amorphous InGaZnO4, O atom (of a hydroxyl; neighbours Zn at 2.08 Å (which has 4 O), Ga at 2.13 Å (5 O), In at 2.18 Å (5 O); H at 0.974 Å; 0.97 Å from the defect) at interstitial H (charge +1; as a hydroxyl; nearest metals Zn at 2.5 Å, Ga at 2.5 Å, In at 2.6 Å, In at 3.4 Å and In at 3.4 Å), 1 eV broadening, energy scale calibrated to ZnO's measured peak
functional: LAK with a full core hole on r2SCAN geometries
remark: such values missed their lab check; a learned potential made the glass
onset of the O K-edge absorption (where the cross-section reaches 0.25 Mb): 533.72 eV
centroid of the O K-edge absorption (over 528 to 548 eV): 539.25 eV
peak energy of the O K-edge absorption (1st of 2 peaks): 536.0 eV
peak energy of the O K-edge absorption (2nd of 2 peaks): 539.4 eV